Calculated properties

Q: What does DFT (r2SCAN) give for Ba2TaMoO6 [P42/mmc, tetragonal]?
A: The net magnetic moment is 0.00 μB per atom.

Task: estimate the DFT-PBE result for Y5Re2O12 [C2/m, monoclinic].
Answer: net magnetic moment 0.00 μB per atom

Task: estimate the r2SCAN+rVV10 result for Ba3SnSe3Cl2 [P63/mcm].
Answer: net magnetic moment 0.00 μB per atom

Task: estimate the DFT (r2SCAN) result for Ba2InO2N [Cmc21, orthorhombic].
Answer: net magnetic moment 0.00 μB per atom

Q: What does DFT (r2SCAN) give for strontium aluminum niobate [Fm-3m, cubic]?
A: The net magnetic moment is 0.00 μB per atom.

Q: What does r2SCAN+rVV10 give for Tl2GeBr4Cl2 [Imm2, orthorhombic]?
A: The net magnetic moment is 0.00 μB per atom.

Task: estimate the DFT (r2SCAN) result for MgScSe2 [P-3m1].
Answer: net magnetic moment 0.00 μB per atom

Q: What does DFT (r2SCAN) give for ThTaN2 [Pnma]?
A: The net magnetic moment is 0.00 μB per atom.

Q: What does DFT-PBE give for LiMn2F5 [P-1, triclinic]?
A: The net magnetic moment is 0.00 μB per atom.

Task: estimate the DFT (r2SCAN) result for SiB4S4 [I-4].
Answer: net magnetic moment 0.00 μB per atom

Task: estimate the DFT (r2SCAN) result for LiTlO [R-3m, rhombohedral].
Answer: net magnetic moment 0.00 μB per atom

Q: What does r2SCAN+rVV10 give for KTiBr3 [Pnma]?
A: The net magnetic moment is 0.00 μB per atom.

Task: estimate the DFT (r2SCAN) result for LaAl2(BO3)3 [P321, trigonal].
Answer: net magnetic moment 0.00 μB per atom

Q: What does DFT (r2SCAN) give for SrNi4RhSb3 [Amm2, orthorhombic]?
A: The net magnetic moment is 0.00 μB per atom.

Task: estimate the DFT (r2SCAN) result for potassium arsenite [Pbcm, orthorhombic].
Answer: net magnetic moment 0.00 μB per atom

Q: What does DFT (r2SCAN) give for Rb4Cu4S5 [Cmmm, orthorhombic]?
A: The net magnetic moment is 0.00 μB per atom.

Q: What does DFT (r2SCAN) give for NaLu2HF6 [C2/m, monoclinic]?
A: The net magnetic moment is 0.00 μB per atom.

Q: What does DFT (r2SCAN) give for Hf2MnFe4Ir [Fd-3m, cubic]?
A: The net magnetic moment is 1.49 μB per atom.

Task: estimate the DFT (r2SCAN) result for Nb2ZnC [P63/mmc].
Answer: net magnetic moment 0.00 μB per atom

Task: estimate the DFT (r2SCAN) result for CaFeO(PO4) [C2/c].
Answer: net magnetic moment 0.00 μB per atom

Q: What does DFT (r2SCAN) give for CaIr2As2 [P3221]?
A: The net magnetic moment is 0.00 μB per atom.

Q: What does r2SCAN+U give for MnCr2O6 [P-1]?
A: The net magnetic moment is 0.78 μB per atom.

Q: What does r2SCAN+rVV10 give for CuGa [R-3m]?
A: The net magnetic moment is 0.00 μB per atom.

Task: estimate the DFT (r2SCAN) result for SrAlPO [P63mc, hexagonal].
Answer: net magnetic moment 0.00 μB per atom

Task: estimate the DFT-PBE result for Lu4Ta2O11 [Cm, monoclinic].
Answer: net magnetic moment 0.00 μB per atom

Q: What does DFT (r2SCAN) give for anti-Ruddlesden-Popper Ca4P2O?
A: The net magnetic moment is 0.00 μB per atom.

Task: estimate the DFT (r2SCAN) result for MnGaAl [P4/nmm].
Answer: net magnetic moment 0.00 μB per atom

Task: estimate the r2SCAN+U result for NaAgFe2O4 [P-3m1].
Answer: net magnetic moment 0.00 μB per atom

Q: What does r2SCAN+rVV10 give for TmBi2O4Br [P4/mmm, tetragonal] (remark: 4f moments left out)?
A: The net magnetic moment is 0.00 μB per atom.

Task: estimate the DFT (r2SCAN) result for Gd4As3Te [Pm-3m, cubic].
Answer: net magnetic moment 0.00 μB per atom

Q: What does r2SCAN+rVV10 give for Zn2(OH)4·5H2O [C2, monoclinic]?
A: The net magnetic moment is 0.00 μB per atom.

Task: estimate the r2SCAN+rVV10 result for Cu2PtCl4F2 [C2/m, monoclinic].
Answer: net magnetic moment 0.00 μB per atom